Calculated properties

InAl3Ga2N6 (space group Cm, No. 8), under biaxial strain of +3% in the (001) plane, other dimensions fixed by PBEsol → static dielectric constant 11
Ag4S3O3 (space group P1, No. 1), biaxial ε∥ = +1%, (100) plane by r2SCAN → lowest zone-center optical phonon frequency (negative if imaginary) 78.77 cm^-1
NaLiCo2O4 (space group R-3m), 1 + 1 superlattice by r2SCAN → ΔHf -1.7 eV atom⁻¹
YZrNb2Ge2 (space group P4mm, No. 99) by r2SCAN → ΔHf -0.7 eV atom⁻¹
titanium(IV) nitride (space group C2/m, No. 12), lattice fixed to that of Hf3N4 by TASK → calculated bandgap energy 1.0 eV; vs observed: unstrained Ti3N4 (phase not stated): optical gap = 0.93 eV
AgCr2BiF8 (space group I422) by EV93 → magnetization M 0.7 Bohr magnetons per atom
Mn2AsPSe8 (space group P-1, No. 2) by rVV10 → ΔHf -0.2 eV atom⁻¹
Ti2GaN (space group R-3m), +2.25% shear strain between [1-100] and [0001] by r2SCAN+rVV10 → calculated bandgap energy 0.0 eV